amorphous InGaZnO4 of low density (4.75 g/cm³), In atom (with a share of the trapped electrons; neighbours O at 2.24, 2.25, 2.44 and 2.63 Å; nearest metal Ga at 3.15 Å; 3.74 Å from the defect) at an O vacancy holding one H (charge -1; as H on metal; the missing O was bonded to 2 In and 1 Ga; nearest metals Ga at 1.7 Å, In at 2.6 Å, Ga at 3.2 Å, Zn at 3.3 Å and In at 3.5 Å) by r²SCAN (remark: a learned potential made the glass; it may ionize in a larger cell; metals trap two of the electrons, and in HSE06 such forms are almost never as stable as charge +1) → sphere-projected s population difference for the same atom (defective minus defect-free) 0.32